## O vacancy near the amorphous-Al2O3/bixbyite-In2O3(001) interface, 0.1 Å into the amorphous Al2O3 from interface 1
TASK results
remark: one site in one model; a metastable level in HSE06; includes a wider rearrangement of the stack; the same calculation in HSE06 missed its lab check
charge-transition level (+1/0) above the valence band edge of bixbyite In2O3: 2.15 eV